formula, symmetry, case, functional, remark, result
monoclinic zirconium oxide, P21/c, interstitial argon (Ar_i), DD-RSH-CAM, -, "shortest Ar–O bond length, q = +2 2.49 Å; shortest Ar–O bond length, q = 0 2.36 Å; shortest Ar–O bond length, q = -1 2.39 Å"
hexagonal La2O3, P-3m1, interstitial Ar, hybrid DFT (HSE06), -, "shortest Ar–O bond length, q = 0 2.57 Å"
α-tin(II) oxide, P4/nmm, interstitial argon (Ar_i), DD-RSH-CAM, -, "shortest Ar–O bond length, q = 0 2.71 Å"
rhombohedral BaTiO3, R3m, interstitial Ar, DD-RSH-CAM, the guest may have taken a host atom's site, "shortest Ar–O bond length, q = +3 2.38 Å; shortest Ar–O bond length, q = +2 2.33 Å; shortest Ar–Ti bond length, q = 0 2.46 Å"
alpha-quartz silicon(IV) oxide, -, interstitial argon (Ar_i), DD-RSH-CAM, -, "shortest Ar–O bond length, q = 0 2.57 Å"
anatase titanium(IV) oxide, -, interstitial argon (Ar_i), hybrid DFT (HSE06), -, "shortest Ar–O bond length, q = 0 2.37 Å"
wurtzite zinc monoxide, -, interstitial argon (Ar_i), hybrid DFT (HSE06), -, "shortest Ar–O bond length, q = +1 2.18 Å; shortest Ar–Zn bond length, q = 0 2.23 Å"
B-Ta2O5, C2/c, interstitial Ar, DFT (r2SCAN), this charge state isn't settled, "shortest Ar–O bond length, q = +4 2.52 Å"